| formula | symmetry | system | functional | remark | result |
|---|---|---|---|---|---|
| rhombohedral Bi2Te3 | - | Co_{Bi} center | r2SCAN+rVV10 | - | unpaired electrons (charge -1) 3; unpaired electrons (charge -2) 2; local moment on the Co atom (charge -1, in its PAW sphere) 2.41 μB; local moment on the Co atom (charge -2, in its PAW sphere) 1.88 μB |
| inverse spinel Zn2SnO4 | P4122, #91 | K_{Sn} center | DFT (r2SCAN) | the spin is unsure | unpaired electrons (charge 0) 1; unpaired electrons (charge -1) 0.0; unpaired electrons (charge -2) 1; unpaired electrons (charge -3) 0.0 |
| Zn4SeS3 | P-43m, #215 | N_{S} center, atomically ordered alloy | DFT (r2SCAN) | - | unpaired electrons (charge 0) 1; unpaired electrons (charge -1) 0.0; local moment on the N atom (charge 0, in its PAW sphere) 0.23 μB |
| rutile MgF2 | P42/mnm | Pb on Mg's site | DFT (r2SCAN) | - | unpaired electrons (charge +2) 0.0; unpaired electrons (charge +1) 1; unpaired electrons (charge 0) 0.0; unpaired electrons (charge -1) 1; local moment on the Pb atom (charge +1, in its PAW sphere) 0.37 μB; local moment on the Pb atom (charge -1, in its PAW sphere) 0.30 μB |
| Mg3CdTe4 | P-43m | P on Mg's site, an ordered alloy | r2SCAN+rVV10 | - | unpaired electrons (charge +2) 1; unpaired electrons (charge +1) 0.0; unpaired electrons (charge 0) 1; unpaired electrons (charge -1) 0.0; unpaired electrons (charge -2) 1; local moment on the P atom (charge +2, in its PAW sphere) 0.09 μB |
| MgZnSe2 | P-4m2, #115 | Sn_{Mg} center, atomically ordered alloy | r2SCAN+rVV10 | - | unpaired electrons (charge +2) 0.0; unpaired electrons (charge +1) 1; unpaired electrons (charge 0) 0.0; local moment on the Sn atom (charge +1, in its PAW sphere) 0.18 μB |
| InAlP2 | P-4m2, #115 | Sn_{P} center | DFT (r2SCAN) | - | unpaired electrons (charge +2) 1; unpaired electrons (charge +1) 0.0; unpaired electrons (charge 0) 1; unpaired electrons (charge -1) 0.0; local moment on the Sn atom (charge +2, in its PAW sphere) 0.21 μB; local moment on the Sn atom (charge 0, in its PAW sphere) 0.21 μB |
| GaAl3P4 | P-43m, #215 | Fe_{Al} center, atomically ordered alloy | DFT (r2SCAN) | - | unpaired electrons (charge 0) 5; unpaired electrons (charge -1) 4; local moment on the Fe atom (charge 0, in its PAW sphere) 3.61 μB; local moment on the Fe atom (charge -1, in its PAW sphere) 3.24 μB |
| MgAl2O4 spinel | Fd-3m | S on O's site | DFT (r2SCAN) | - | unpaired electrons (charge +4) 0.0; unpaired electrons (charge +2) 0.0; unpaired electrons (charge +1) 1; unpaired electrons (charge 0) 0.0; local moment on the S atom (charge +1, in its PAW sphere) 0.42 μB |
| Ga7AlAs8 | F-43m, #216 | Co_{Ga} center, chemically ordered alloy, 4a site, 4 As neighbors, mean bond length 2.46 Å | DFT (r2SCAN) | - | unpaired electrons (charge 0) 2; unpaired electrons (charge -1) 3; local moment on the Co atom (charge 0, in its PAW sphere) 1.95 μB; local moment on the Co atom (charge -1, in its PAW sphere) 2.18 μB |
| HfZrO4 | P21, #4 | Pt_{i} center, atomically ordered alloy | DFT (r2SCAN) | the spin is unsure; a lower state may be missing | unpaired electrons (charge +4) 0.0; unpaired electrons (charge +2) 0.0; unpaired electrons (charge 0) 0.0; unpaired electrons (charge -4) 0.0 |
| Al7BN8 | Cm, #8 | Ca_{Al} center, ordered compound, not a random alloy, Wyckoff site 4b, 4 × N at d_avg = 1.90 Å | DFT (r2SCAN) | - | unpaired electrons (charge +2) 1; unpaired electrons (charge +1) 0.0 |
| zinc-blende AlAs | F-43m | interstitial P | DFT (r2SCAN) | a lower state may be missing; the guest may have taken a host atom's site | unpaired electrons (charge +3) 0.0 |
| MgZnO2 | Pmc21, #26 | C_{O} center, ordered alloy, 2a site coordinated by 2 Mg and 2 Zn at an average distance of 1.98 Å | DFT (r2SCAN) | the spin is unsure | unpaired electrons (charge +6) 0.0; unpaired electrons (charge +4) 0.0; unpaired electrons (charge +3) 1; unpaired electrons (charge +2) 0.0; unpaired electrons (charge 0) 2; unpaired electrons (charge -1) 1 |
| zinc-blende InSb | F-43m | interstitial Ni | r2SCAN+rVV10 | a lower state may be missing | unpaired electrons (charge +1) 1; unpaired electrons (charge 0) 0.0; local moment on the Ni atom (charge +1, in its PAW sphere) 0.52 μB |
| HfSiO4 | I41/amd, #141 | Pd_{i} center | DFT (r2SCAN) | the spin is unsure; a lower state may be missing | unpaired electrons (charge +4) 0.0; unpaired electrons (charge +3) 1; unpaired electrons (charge +1) 1; unpaired electrons (charge 0) 0.0; unpaired electrons (charge -2) 0.0; unpaired electrons (charge -4) 0.0 |
| zinc-blende GaSb | F-43m | interstitial Au | r2SCAN+rVV10 | the spin is unsure; a lower state may be missing | unpaired electrons (charge +1) 0.0; unpaired electrons (charge 0) 1; local moment on the Au atom (charge 0, in its PAW sphere) 0.17 μB |